Calculations on O2F (Cm) with r2SCAN+rVV10 yield an electron density of states mass of 6.5 m_e, an effective density of conduction states at 300 K of 4.2e+20 per cm³, a distance to the next conduction band of its spin of 0.39 eV, a hole mass of 11 m_e, a hole density of states mass of 20 m_e and an effective density of valence states at 300 K of 2.2e+21 per cm³.

Calculations on praseodymium copper ruthenium oxide (PrCu3Ru4O12) (Im-3) with r2SCAN+U yield a reflectance (450 nm) of 28 %, a reflectance (550 nm) of 24 %, a reflectance (633 nm) of 18 % and a reflectance (650 nm) of 17 %.

Calculations on intermetallic Ba2Pd4AuBi3 (P-4m2) with r2SCAN+rVV10 yield a reflectance (450 nm) of 36 %, a reflectance (550 nm) of 45 %, a reflectance (633 nm) of 51 % and a reflectance (650 nm) of 50 %.

Calculations on LiMg(SO4)F (P-1) with r2SCAN yield an elastic constant (C44) of 49.5 GPa, an elastic constant (C55) of 35.2 GPa, an elastic constant (C66) of 17.8 GPa, an elastic constant (C14) of 11.1 GPa, an elastic constant (C15) of -6.2 GPa and an elastic constant (C16) of -15.7 GPa.

Calculations on intermetallic SrMg2PtIn (I4mm) with r2SCAN yield a permittivity at 633 nm (ε1) of -11 and a permittivity at 633 nm (ε2) of 9.4.

With r2SCAN, we obtain for Sc3Pd12Zn (P4/mmm) an electrons per atom (filled shells, Sc 3d) of 1.7, a band centre from the Fermi level (filled shells, Sc 3d) of -2.59 eV, an electrons per atom (filled shells, Pd 4d) of 9.4, a band centre from the Fermi level (filled shells, Pd 4d) of -2.69 eV, an electrons per atom (filled shells, Zn 3d) of 10 and a band centre from the Fermi level (filled shells, Zn 3d) of -6.86 eV.

Calculations on BaAgInBi2 (I-4m2) with r2SCAN+rVV10 yield a field gradient Vzz (Ba) of 2.24 ×10²¹ V/m², a field gradient's asymmetry (Ba) of 0.00, a quadrupole coupling size (Ba) of 12.8 MHz, a highest NQR line (Ba) of 6.38 MHz, a field gradient Vzz (Ag) of -2.17 ×10²¹ V/m² and a field gradient's asymmetry (Ag) of 0.00.

Calculations on intermetallic Mg8InGa2 (C2/m) with r2SCAN yield a reflectance (450 nm) of 81 %, a reflectance (550 nm) of 79 %, a reflectance (633 nm) of 76 % and a reflectance (650 nm) of 75 %.

Calculations on cesium iron gold bromide (CsFe2AuBr8) (C2/m) with r2SCAN+U+rVV10 yield a mean electron mass of 13.00 electron masses.

With r2SCAN, we obtain for titanium molybdenum silicide (Ti2MoSi) (P4/mmm) an energy of formation of -0.5 eV per atom.

Calculations on intermetallic VPd5Zn (P4/mmm) with r2SCAN yield an elastic constant (C11) of 226 GPa, an elastic constant (C12) of 113 GPa, an elastic constant (C13) of 131 GPa, an elastic constant (C33) of 171 GPa, an elastic constant (C44) of 88.0 GPa and an elastic constant (C66) of 90.0 GPa.

Calculations on BiCrBO5 (C2/c) with HSE06 yield a sizes of the largest moments within atomic spheres (Cr) of 1.76 μB and a sizes of the largest moments within atomic spheres (O) of 0.13 μB.